Computed values

- Ga4P2NAs in No. 6: MACE-MPA-0 (machine-learned potential) mixing energy relative to Ga4P3As and Ga4N3As in the Pmm2 structure 58.92 meV/atom